First-principles data

We ran r2SCAN+rVV10 on P63/mmc Cr2AlC(0001) on F-43m ZnS(111)A (remark: this method failed a lab check: work of separation) and found that its interface separation energy is 1.91 J m-2.
When orthorhombic platinum silicide (100) on a tetragonal PZT 50/50 (110) [perovskite (100)] substrate is calculated with r2SCAN+rVV10, the shortest film–substrate distance is 1.67 Å and the interface dipole is 1.90 eV.
We ran r2SCAN+rVV10 with HSE06 band edges on the zircon-type zirconium silicate (100)/rhombohedral KErS2(0001) interface (remark: 4f levels left out) and found that its valence-band edge of ZrSiO4 above that of KErS2 is -5.44 eV and its conduction-band edge of ZrSiO4 above that of KErS2 is -2.15 eV.
We ran r2SCAN+rVV10 on trigonal lanthanum oxysulfide (0001) on a rhombohedral LiRhO2(10-14) substrate and found that its interface separation energy is 1.37 J m-2, its shortest film–substrate distance is 1.97 Å and its interface dipole is -0.488 eV.